Computed values

hydroxylated α-Al$_2$O$_3$(1$\bar{1}$02) (4.1 nm⁻² terminal OH, 4.1 nm⁻² bridging OH), etch step *Al + *OH + HF(g) + NH3(g) → *Al-F + H2O(g) + NH3(g) (HF turning OH into H2O, with NH3 as the proton's relay), A$_{cell}$ = 1.22 nm²; r2SCAN+rVV10 (remark: the saddle covers only a later part of the step); Al-F distance at the transition state (a bond that the reaction forms) 1.74 Å; N-H distance at the transition state (a bond that the reaction forms) 1.01 Å; O-H distance at the transition state (a bond that the reaction forms) 1.00 Å; scissile F–H bond length in the transition structure 3.17 Å; scissile N–H bond length in the transition structure 2.15 Å; scissile O–Al bond length in the transition structure 1.93 Å